When BNTa4 (space group I-4m2) is calculated with HSE, the density of states within about 0.2 eV of the Fermi energy is 0.511 states/eV per atom.

When CoN2Ti4Zn (space group Amm2) ((010) plane strained biaxially by -1.2%) is calculated with r²SCAN, the density of states within about 0.2 eV of the Fermi energy is 0.554 states/eV per atom, the ΔE vs. the undeformed cell is 4.755 meV atom⁻¹ and the mean in-plane stress σ_∥ (positive = tensile) is -5.434 GPa.

When WPd2Ag (space group P4/mmm) (+1.5% biaxial strain in the (001) plane) is calculated with LDA+SOC, the density of states within about 0.2 eV of the Fermi energy is 0.473 states/eV per atom and the average v_F is 5.300 10⁵ m/s.

We ran rSCAN on ordered Sr0.5Ca0.5F (space group R-3m) and found that its density of states within about 0.2 eV of the Fermi energy is 0.212 states/eV per atom.

When Co2LaZr (space group P4/mmm) is calculated with LDA, the density of states within about 0.2 eV of the Fermi energy is 0.882 states/eV per atom.

When WRhCu2 (space group P4/mmm) is calculated with SCAN, the density of states within about 0.2 eV of the Fermi energy is 0.956 states/eV per atom and the average v_F is 3.327 10⁵ m/s.

We ran r²SCAN on Ag5Sc (space group P4/mmm) and found that its density of states within about 0.2 eV of the Fermi energy is 0.401 states/eV per atom.

We ran vdW-DF-cx on CoTa2 (space group I4/mcm) ((110) plane strained biaxially by -2%) (remark: doubtful: the average over energy may be far from the value at the Fermi level itself, and can even change the other way) and found that its density of states within about 0.2 eV of the Fermi energy is 0.833 states/eV per atom.

When NiB (nickel monoboride) (space group Cmcm) ([010], [100] shear strain component = +4.5%) is calculated with LDA (VWN), the density of states within about 0.2 eV of the Fermi energy is 0.292 states/eV per atom and the average v_F is 4.462 10⁵ m/s.

We ran HSE on MgRhZn (space group Amm2) ((100) plane strained biaxially by +1%) and found that its density of states within about 0.2 eV of the Fermi energy is 0.213 states/eV per atom, its ΔE vs. the undeformed cell is 2.189 meV atom⁻¹ and its mean in-plane stress σ_∥ (positive = tensile) is 2.245 GPa.

We ran r²SCAN on Cd4Sr (space group I4/mmm) and found that its density of states within about 0.2 eV of the Fermi energy is 0.505 states/eV per atom.

When AgGa2PdTi2 (space group P-6m2) (under 12 GPa) is calculated with HSEsol, the density of states within about 0.2 eV of the Fermi energy is 0.429 states/eV per atom.

We ran MN15-L on YCu2Ge2 (space group I4/mmm) and found that its density of states within about 0.2 eV of the Fermi energy is 0.217 states/eV per atom.

We ran GGA-PBEsol on Nb4Ta3 (space group I4/mmm) ((001) plane strained biaxially by -1.6%) and found that its density of states within about 0.2 eV of the Fermi energy is 1.435 states/eV per atom, its ΔE vs. the undeformed cell is 5.995 meV atom⁻¹ and its mean in-plane stress σ_∥ (positive = tensile) is -4.097 GPa.

We ran rVV10 on PtS2Se2Sn (space group P-3m1) ((0001) plane strained biaxially by +2%) and found that its density of states within about 0.2 eV of the Fermi energy is 0.178 states/eV per atom, its ΔE vs. the undeformed cell is 6.715 meV atom⁻¹ and its mean in-plane stress σ_∥ (positive = tensile) is 2.331 GPa.

When CGeSi6 (space group P3m1) ((0001) plane strained biaxially by +1.5%) is calculated with GGA-PBEsol, the density of states within about 0.2 eV of the Fermi energy is 0.105 states/eV per atom, the ΔE vs. the undeformed cell is 5.059 meV atom⁻¹ and the mean in-plane stress σ_∥ (positive = tensile) is 2.976 GPa.

We ran MS-PBEl on Ti2NbAl2 (space group Amm2) and found that its density of states within about 0.2 eV of the Fermi energy is 0.820 states/eV per atom.

We ran HISS on Fe4Al3Si (space group P4/mmm) and found that its density of states within about 0.2 eV of the Fermi energy is 0.132 states/eV per atom, its spin polarization near E_F is 4.62 %, its elastic constant C11 is 289.3 GPa, its elastic constant C12 is 69.08 GPa, its elastic constant C13 is -32.50 GPa and its elastic constant C33 is -35.95 GPa.

We ran HSE on Hf3InTi2 (space group Cmmm) (under 3 GPa) and found that its density of states within about 0.2 eV of the Fermi energy is 0.746 states/eV per atom.

When LaNi4Sn (space group Cmmm) is calculated with HSE12, the density of states within about 0.2 eV of the Fermi energy is 0.434 states/eV per atom.

When MgPdPtTi (space group F-43m) is calculated with BLYP, the density of states within about 0.2 eV of the Fermi energy is 0.826 states/eV per atom and the average v_F is 3.526 10⁵ m/s.

We ran LAK on NbW4Zr (space group F-43m) and found that its density of states within about 0.2 eV of the Fermi energy is 0.425 states/eV per atom.

We ran r2SCAN+SOC on AlAuHf (space group P6_3/mmc) and found that its density of states within about 0.2 eV of the Fermi energy is 0.621 states/eV per atom.

When PtS2SnTe2 (space group P2/m) is calculated with rVV10 (remark: doubtful: it relaxed to a cell whose proportions differ from the given one's by over 8%), the density of states within about 0.2 eV of the Fermi energy is 0.236 states/eV per atom, the modulus of rigidity (Hill average) is 19.86 GPa, the VRH Young's modulus is 51.02 GPa, the ν (Hill average) is 0.284, the speed of sound (longitudinal, polycrystalline) is 3.126 km/s and the polycrystalline shear wave velocity is 1.716 km/s.

When PbTi (space group Cmcm) is calculated with LDA, the density of states within about 0.2 eV of the Fermi energy is 0.740 states/eV per atom and the average v_F is 2.110 10⁵ m/s.

When Co2FeRuSc2Zr2 (space group I4mm) is calculated with HSE, the density of states within about 0.2 eV of the Fermi energy is 0.267 states/eV per atom.

We ran r²SCAN on Cu3Ge (copper germanide) (space group I4/mmm) and found that its density of states within about 0.2 eV of the Fermi energy is 0.248 states/eV per atom, its average v_F is 8.898 10⁵ m/s, its direction-averaged Drude plasma frequency is 7.261 eV, its ab-plane unscreened plasma frequency is 7.585 eV, its c-axis Drude plasma frequency is 6.565 eV and its ρ × λ (directional average) is 9.118 10⁻¹⁶ Ω m².

When CoPt2Sc3 (space group P4/mmm) is calculated with TASK, the density of states within about 0.2 eV of the Fermi energy is 0.475 states/eV per atom, the spin polarization near E_F is -3.08 % and the maximum atom-resolved spin moment is 1.378 μB.

We ran GGA-PBEsol on MgRh2In (space group Fm-3m) and found that its density of states within about 0.2 eV of the Fermi energy is 0.338 states/eV per atom, its average v_F is 6.794 10⁵ m/s, its direction-averaged Drude plasma frequency is 5.442 eV and its ρ × λ (directional average) is 12.54 10⁻¹⁶ Ω m².

We ran GGA-PBEsol on PtTi4 (space group R-3m) and found that its density of states within about 0.2 eV of the Fermi energy is 1.363 states/eV per atom, its modulus of rigidity (Hill average) is 63.15 GPa, its VRH Young's modulus is 166.3 GPa, its elastic constant C11 is 229.1 GPa, its elastic constant C12 is 121.3 GPa and its elastic constant C13 is 97.92 GPa.

We ran AM05 on SnTi2V (space group Ama2) and found that its density of states within about 0.2 eV of the Fermi energy is 1.683 states/eV per atom.

We ran LDA on CaCu (space group Cmcm) (lattice fixed to that of CaAu) and found that its density of states within about 0.2 eV of the Fermi energy is 0.535 states/eV per atom and its average v_F is 5.544 10⁵ m/s.